Task: estimate the r²SCAN result for MnCo$_3$N [Pm$\bar{3}$m].
Answer: N(E$_F$) 0.22 per eV per atom

Task: estimate the r²SCAN result for MgIr$_6$P$_4$ [P$\bar{6}$m2].
Answer: N(E$_F$) 0.43 per eV per atom

Task: estimate the r²SCAN result for SrAg$_{10}$In$_2$ [Fmmm].
Answer: N(E$_F$) 0.29 per eV per atom

Task: estimate the r²SCAN result for YbPb [P4/mmm].
Answer: N(E$_F$) 0.65 per eV per atom

Q: What does r²SCAN give for La$_2$PdGa$_3$Ge$_4$ [P$\bar{4}$m2]?
A: The N(E$_F$) is 0.29 per eV per atom.

Q: What does r²SCAN give for SrRhCu$_2$ [R3m]?
A: The N(E$_F$) is 0.46 per eV per atom.

Q: What does r²SCAN give for Hf$_2$PdCu$_3$Al$_2$ [P3m1]?
A: The N(E$_F$) is 0.30 per eV per atom.

Q: What does r²SCAN give for Hf$_3$CrCo$_8$ [R3m]?
A: The N(E$_F$) is 0.96 per eV per atom.